At the r²SCAN molecular dynamics level, the recoil ejection of Cl from the surface of molybdenum (100) (clean starting surface, added chlorine coverage 5.1 nm⁻²) (T = 0 K, cell area A = 0.79 nm², E_recoil = 4.962 eV, outward and ⊥ surface, outermost Cl bound to 2 substrate Mo atoms, single trajectory) shows a force on Cl at 10.16 fs (positive back toward the surface) of 2.27 eV/Å, a force on Cl at 22.25 fs (positive back toward the surface) of 2.12 eV/Å, a force on Cl at 36.76 fs (positive back toward the surface) of 1.54 eV/Å, a force on Cl at 51.25 fs (positive back toward the surface) of 1.04 eV/Å and a force on Cl at 71.91 fs (positive back toward the surface) of 0.55 eV/Å.